Within HSE06 on r2SCAN geometries, an In atom (bonded to 5 O; to 6 O without the defect; 2.68 Å from the defect) at an O vacancy with one H 2.5 Å away (charge -1; as H on metal; the missing O was bonded to 3 In and 1 Zn; the metals nearest to the vacant site are In at 1.6 Å, In at 1.8 Å, Zn at 2.7 Å, In at 2.7 Å and In at 3.3 Å) in amorphous mixed oxide of indium, gallium and zinc in the atomic proportions 5:1:3 (remark: such values missed their lab check, which had only other elements; a learned potential made the glass; metals trap two of the electrons, and in HSE06 such forms are almost never as stable as charge +1) is found to have a C_Q(¹¹⁵In) of -251 MHz.
A Si dangling bond (backed by two Si and one Ge, a model of the Pb1 centre) near the interface of SiO₂ layer on Si₀.₇₅Ge₀.₂₅(001) strained to match silicon in-plane (1.0 Å into the Si0.75Ge0.25 from interface 1, total charge 0, reaction: Si• + H2S → Si-SH + H) was studied in r2SCAN (remark: one path at one site in one model; an end point may not be fully relaxed; the end is hardly a minimum; only H's modes are counted; not checked against measurements), where its zero-point vibrational energy (ZPVE) correction to the forward barrier height, with H equals -0.201 eV, its ΔZPE of the forward barrier for D equals -0.143 eV, its ZPE correction to the reverse activation energy (H) equals 0.003 eV, its ΔZPE‡_rev (D) equals 0.002 eV, its ΔZPE of reaction for H equals -0.205 eV and its reaction ZPE change, products minus reactants, with D equals -0.145 eV.
Within transition-state theory with Eckart tunneling on CCSD(T)//ωB97X-D3(BJ), the protolytic elimination of CH₄ from In(CH₃)₂(OH) + H₂O to form In(CH₃)(OH)₂ in the gas phase (remark: the same calculation in ωB97M-V missed its lab check on rates; its basis overbinds saddles with such heavy atoms, so the barrier is probably too low) is found to have a log₁₀[k∞(100 °C)/(cm³ molec⁻¹ s⁻¹)] of -21.6, a log₁₀[k∞(200 °C)/(cm³ molec⁻¹ s⁻¹)] of -20.0, a log₁₀[k∞(300 °C)/(cm³ molec⁻¹ s⁻¹)] of -18.9 and a log₁₀[k∞(400 °C)/(cm³ molec⁻¹ s⁻¹)] of -18.0.
Within r2SCAN, a Zn atom (neighbours O at 1.91, 1.91, 2.04 and 2.09 Å; nearest metal Zn at 2.68 Å) in amorphous In-Zn oxide (In:Zn = 5:1) (defect-free, quenched sample 3) (remark: not checked against measurements; a learned potential made the glass) is found to have a Zn 1s XPS binding energy shift (initial-state approximation) referenced to the mean of all Zn sites in the defect-free film of -0.07 eV.
Within r2SCAN, an O atom (bonded to 1 In and 2 Ga; 2.90 Å from the defect) at interstitial H (charge -1; as H on metal; nearest metals In at 1.8 Å, Zn at 2.1 Å, Ga at 2.7 Å, Zn at 3.1 Å and Ga at 3.5 Å) in amorphous mixed oxide of indium, gallium and zinc in the atomic proportions 3:2:1 (remark: not checked against measurements; a learned potential made the glass; usually not the lowest form at this charge; without the cell's charged background, about 0.2 eV higher per unit of positive charge; with the core hole its sign may differ) is found to have an O 1s XPS binding energy shift (initial-state approximation) referenced to the mean of all O sites in the defect-free film of -0.22 eV and an O 1s binding energy shift in the initial-state approximation, relative to the same atom without the defect of -0.03 eV.
Within rev-vdW-DF2 on r2SCAN+rVV10 geometries, one Cl atom on free-standing monolayer h-BN with a four-atom hole (one N and its three neighbours) whose 6 rim atoms each carry one H (at the transition state for passing through) is found to have a total magnetic moment of 1 μB.
Within r2SCAN, Sc on Si's site next to interstitial H in 4H-SiC (P63mc) (on the quasi-cubic site of Si, net spin 1 μB at charge -1 and 0 μB at charge -2, in a metastable form at charge -1) (remark: one charge is never the lowest (negative U)) is found to have a total mass-weighted distortion ΔQ (-1/-2) of 1.04 amu^½ Å and a maximum atomic displacement between charge states -1 and -2 of 0.12 angstrom.
An N atom (bonded to 2 C and Si) of intact adsorbed SiH(NMe2)3 on clean anatase TiO₂(101) (coverage 0.86 per nm²) was studied in r2SCAN ΔSCF on r2SCAN+rVV10 geometries (remark: its lab check passed, but had no case like this; at best metastable, as a reacted form is lower), where its N 1s binding energy (referenced to the vacuum level of the adsorbate-free surface, calibrated to one measured line) equals 404.37 eV.
Within LAK on r2SCAN geometries, an O atom (bonded to 1 In and 2 Ga; 2.87 Å from the defect) at an O vacancy holding one H (charge +1; as H on metal; the missing O was bonded to 2 In and 2 Zn; nearest metals Zn at 2.0 Å, In at 2.1 Å, In at 2.1 Å, Ga at 3.7 Å and Ga at 3.7 Å) in amorphous mixed oxide of indium, gallium and zinc in the atomic proportions 5:1:6 (remark: such values missed their lab check; a learned potential made the glass; includes a lasting rearrangement of the glass) is found to have a ¹⁷O quadrupole coupling constant (C_Q) of 4.03 MHz.
Within r2SCAN, an O atom (bonded to 4 In; 3.98 Å from the defect) at an O vacancy (charge 0; the missing O was bonded to 1 In and 3 Zn; nearest metals In at 1.9 Å, Zn at 2.0 Å, Zn at 2.3 Å, Zn at 2.4 Å and In at 2.9 Å) in amorphous In-Zn mixed oxide with a molar In-to-Zn ratio of 1:1 (remark: not checked against measurements; a learned potential made the glass; it may ionize in a larger cell; with the core hole its sign may differ) is found to have an O 1s XPS binding energy shift (initial-state approximation) referenced to the mean of all O sites in the defect-free film of -0.32 eV and an O 1s binding energy shift in the initial-state approximation, relative to the same atom without the defect of -0.14 eV.
Within r2SCAN+rVV10, ZrO₂ in the polar orthorhombic Pca2_1 phase (clamped to the polar phase's (101) plane at +2% biaxial strain, in its own lowest orientation) (remark: not checked against measurements) is found to have a shortest edge length of the pseudo-cubic unit cell of 5.091 angstrom, an intermediate axis length of the pseudocubic unit cell of 5.162 angstrom and a longest pseudocubic axis of 5.281 angstrom.
Within r2SCAN, As on the Ga site (As_Ga) in cubic gallium phosphide (net spin 0 μB at charge +2 and 1 μB at charge +1) (remark: the same atoms are lower as another defect; from an extrapolated curve; such barriers missed their lab check, and real ones can be far lower) is found to have a classical electron capture barrier at charge +2 from the configuration coordinate diagram of 1.92 eV.
F⁻-assisted Ge–Si bond oxidation by H₂O₂ in water for the GeH₃-SiH₃ cluster model of SiGe (3 further explicit waters, etchant at 1 mol/L, its parts already together, multistep oxidation) was studied in ωB97M-V/SMD//B3LYP-D4 (remark: this method missed its lab check), where its relative electronic energy of the product complex (separated reactants set to zero) equals -450.2 kJ/mol.
The etch step (*Cl)2(*O)2(*OH)3YCl → the surface without it + YCl3(g) (YCl3 leaving; once the site has reacted with 3 HCl) on pristine bixbyite Y₂O₃(111) (1.94 nm² cell) was studied in r2SCAN+rVV10 (remark: it's only for a move to another site; the saddle may be that of another motion), where its zero-point contribution to the activation barrier equals -0.02 eV.
Within ωB97M-V//r2SCAN+rVV10, Si(100)-(2×1) with one NH₂ and one H on each dimer (NH₂ all on the same side of the row) and adsorbed Mo(CO)₆ (coverage 0.85 per nm², intact) (remark: not checked against measurements) is found to have an adsorption energy (negative if bound) of -0.59 eV.
Within r2SCAN+rVV10//rev-vdW-DF2, the reaction Ni(dmap)2(g) + 2 SiH4(g) → NiSi2(s) + Hdmap(g) + CH3N(CH3)CH2C(CH3)O(g) + 4 H2(g) (Hdmap: 1-dimethylamino-2-propanol, dmap: 1-dimethylamino-2-propoxide) (remark: this method missed its lab check, putting depositions too far uphill) is found to have a ΔEel for the reaction of -1.07 eV, a Gibbs reaction energy at 200 °C, all gases at 1 bar each of -3.37 eV, a Gibbs reaction energy at 300 °C, all gases at 1 bar each of -3.80 eV and a Gibbs reaction energy at 400 °C, all gases at 1 bar each of -4.25 eV.
polar orthorhombic (Pca21) ZrO2 with uncompensated vacancies on 3.12% of the O sites ((001) film at -2% biaxial strain, Zr32O62 cell, uniform polarization reversal with the polar and spacer layers swapping roles) was studied in r2SCAN (remark: not checked against measurements; an electronic state is unsure), where its E_reversed − E_initial (dopants fixed in place) equals 9.7 meV per formula unit and its Ps = ΔP/2 along the c axis equals 59.5 μC cm⁻².
Within harmonic transition-state theory on optB88-vdW//rev-vdW-DF2, the elementary step H₂* → 2 H* on the Al-terminated (110) surface of Al₃Ti bearing 11.4 preadsorbed Cl per nm² (1.4 nm² cell) (remark: the same calculation in rev-vdW-DF2 missed its lab check on clean surfaces' barriers; the surface itself rearranges; the layer rearranges into a lower form than its reference; an adsorbed state may be short-lived; the layer has a lower arrangement that the search missed; the barrier may be far too high, as the path may not begin at the reactant's lowest pose; may include a further rebuilding of the surface; a lower path may have been missed; DFT didn't follow the whole path) is found to have a log10 of the reverse rate coefficient in s⁻¹ per surface site at 300 °C, for unit coverages of the reacting species of 2.9.
The C–H complex (C_N–Hᵢ) in β-silicon nitride (on the N site with 3 Si neighbours at a mean 1.74 Å, net spin 1 μB at charge -1 and 0 μB at charge -2, in a metastable form at charge -2) was studied in DD-r2SCAN (remark: one charge is never the lowest (negative U); the pair isn't bound at some charges; such barriers missed their lab check, and real ones can be far lower), where its classical electron capture barrier at charge -1 from the configuration coordinate diagram equals 0.12 eV and its Marcus barrier height for electron trapping at the defect with charge -1 equals 0.12 eV.
An O atom (bonded to 1 Ga and 2 Zn at 1.82 to 2.00 Å) in amorphous mixed oxide of indium, gallium and zinc in the atomic proportions 2:1:2 (defect-free, quenched sample 5) was studied in HSE06 on r2SCAN geometries (remark: such values missed their lab check; a learned potential made the glass), where its ¹⁷O quadrupole coupling constant (C_Q) equals -2.29 MHz.
Within r2SCAN+rVV10, polar orthorhombic (Pca21) HfO₂ with S on 1.56% of the anion sites (stress-free, Hf32O63S cell) is found to have a Bader charge of Hf (average) of 2.72 e, a Bader charge of O (average) of -1.36 e and a Bader charge of S (average) of -1.15 e.
A free-standing 0.57 nm diameter [110] nanowire of AuAl2 (Fm-3m) (6 atoms per repeat, as Al4Au2, 300 K, current along the wire) was studied in r2SCAN (remark: not checked against measurements; partly reconstructed from the ideal cut; magnetic here, unlike the bulk, perhaps spuriously; another spin state competes; gapped, so only thermal carriers conduct and the value is very unsure), where its ballistic Landauer conductance equals 0.156 G₀, its ballistic conductance per unit cross-sectional area equals 0.0473 ×10¹⁵ S/m², its Sharvin conductance per unit area relative to the bulk value equals 0.0665 and its conductivity ratio σ/σ_bulk assuming equal, constant relaxation times equals 0.0176.
Within HSE06 on r2SCAN+rVV10 geometries, the polar Pca2₁ phase of Hf₀.₅Zr₀.₅O₂ with 12.5 cat.% Sc and compensating vacancies on 3.12% of O sites ((001) film at -2% biaxial strain, one quasi-random Hf14Zr14Sc4O62 cell, uniform polarization reversal with oxygen crossing the cation planes, through Pbcm) (remark: not checked against measurements; the polar phase is strongly distorted) is found to have a barrier height for polarization switching of 185.7 meV per formula unit.
Within LAK on r2SCAN geometries, BAs (F-43m) with a substitutional carbon concentration of 1.1×10²¹ cm⁻³ (3.12% of the boron sublattice) (periodic array of neutral dopants, at the undoped r2SCAN lattice, no spin-orbit coupling) (remark: the same calculation in HSE06 missed its lab check) is found to have a rigid-band conductivity effective mass of the pure host at the same free-electron density of 0.376 m_e and a bare plasma energy for the same number of electrons in the rigid bands of the undoped host of 2.04 eV.
Te on the As site (Te_As) in ordered AlSb₀.₅As₀.₅ (No. 115) (an ordered alloy) was studied in DD-RSH-CAM + a hydrogenic model with r2SCAN's band mass (remark: spin-orbit coupling matters here, and is left out; this method missed its lab check), where its (1+/0) donor level above the valence band equals 1.40 eV and its (1+/0) donor level below the conduction band equals 0.02 eV.
Cl solute at the (11-23)[1-100] symmetrical tilt grain boundary in hcp Ru (one solute atom per 0.83 nm²) was studied in r2SCAN (remark: only its sign was checked against measurements; the host has moments that may be an artifact), where its Δ(2γ_int) per solute atom in the Rice-Wang model, solute at its most stable site on either fracture surface (negative = embrittling) equals -4.47 eV and its change in ideal work of separation per area, solute in its most stable free-surface site on either side equals -0.87 J m⁻².
the loss of H⁺ from the neutral complex [Ni(CH₂N₅)₂(H₂O)₄] to give [Ni(CH₂N₅)₂(OH)(H₂O)₃]⁻ in water (ligand, in any protonation state: 5-aminotetrazolate) was studied in PBE0-D3(BJ)/SMD//B3LYP-D4 with no outer waters and a literature proton hydration energy (remark: the same calculation in ωB97M-V/SMD missed its lab check; the method's mean absolute error on like measurements is 4.1 log units; a species may have a lower form), where its pKa value at 25 °C equals 15.2.
Within B3LYP-D4/C-PCM, the second transition state in the aqueous cleavage of the Si-O bond of Si(OSiH3)3-OSiH3 (a cluster model of SiO2) by HO2⁻ (keeping its O-O bond) (3 further explicit waters, etchant at 1 mol/L, associative path; at this point: Si-O breaks and H transfer) is found to have an interatomic distance r(Si-O) for the bond to the departing group of 2.451 angstrom and an imaginary frequency magnitude of 137 cm⁻¹.
gaseous Rh(CH3N(CH3)NH)Cl2 was studied in ωB97M-V//ωB97X-D3(BJ), where its E(triplet) − E(singlet) equals 25.7 kJ/mol.
Within ωB97M-V/SMD//B3LYP-D4 with no outer waters, [Fe(C₆H₁₂NO₄)(H₂O)₂]2+ (solvent: water) (distorted octahedral, sextet, ligand bound by 2 alcohol OH, 1 amine N and 1 carboxyl O, protonated at coordinated alcohol O ×2; ligand, in any protonation state: bicinate) is found to have a HOMO level of -10.312 eV, an orbital energy of the possibly diffuse LUMO of -1.900 eV, a continuum solvation free energy ΔG_solv of -907.0 kJ/mol and a dipole moment (origin at the center of mass) of 16.39 D.
A substitutional Pt dopant (Pt_Ge) in diamond-cubic germanium (at the measured lattice, charge +1, spin 1/2, about C3v symmetry, nucleus: Ge with 4 Ge at 2.45 Å, 8.05 Å from the atom with the most spin, mean of 3 alike) was studied in HSE06 (remark: sensitive to the k-mesh; rough, as it's sensitive to the k-mesh; the isotropic part lacks core polarization), where its ⁷³Ge hyperfine principal value A1 (ordered by increasing magnitude) equals -6.41 MHz, its ⁷³Ge hyperfine principal value A2 (ordered by magnitude) equals -6.58 MHz and its ⁷³Ge A-tensor eigenvalue of largest magnitude equals -7.37 MHz.
Within r2SCAN+rVV10, polar orthorhombic (Pca21) Hf0.5Zr0.5O2 with Al on 12.5% of the cation sites and W on 6.25% of the cation sites (stress-free, one quasi-random Hf13Zr13Al4W2O64 cell, uniform polarization reversal with the polar and spacer layers swapping roles) (remark: another path to the same state is lower) is found to have a V/N_cation at the transition state of 34.16 Å3 and a calculated band gap Eg (at the transition state) of 3.0 eV.